crystal; space group; case; method; remark; ω_max(Γ) [cm-1]
ZrLiNaSe3; No. 12; +1.6% biaxial strain in the (001) plane; PET-MAD-S 1.6 (machine-learned potential); without LO-TO splitting; 276